Calculated properties

Task: estimate the r2SCAN+D3(BJ)-ATM result for Ag2CaSr(110) surface [P4/mmm, no. 123] (t_film = 5.3 Å).
Answer: work function 2.6 eV

Task: estimate the PBEsol result for CuGdO2(11-20) surface [R-3m, no. 166] (t_film = 7.2 Å).
Answer: electron affinity (EA) 2.2 eV